First-principles data

transition-state theory with Eckart tunneling on PBE0-D3(BJ)//ωB97X-D3(BJ) run on the gas-phase reaction Hf(N(CH3)2)3Cp + Si(OH)(NH2)3 → Hf(OSi(NH2)3)(N(CH3)2)3 + CpH, second reactant: a molecular model of a silanol on nitride; surface modeled: silicon nitride (remark: not checked against measurements; another of the model's groups binds in the highest saddle, which may lie too low) finished: log10 of the rate constant in cm³ molecule⁻¹ s⁻¹ (100 °C, high-pressure limit) = -19.1, log10 of the rate constant in cm³ molecule⁻¹ s⁻¹ (200 °C, high-pressure limit) = -18.8, log10 of the rate constant in cm³ molecule⁻¹ s⁻¹ (300 °C, high-pressure limit) = -18.5, log10 of the rate constant in cm³ molecule⁻¹ s⁻¹ (400 °C, high-pressure limit) = -18.3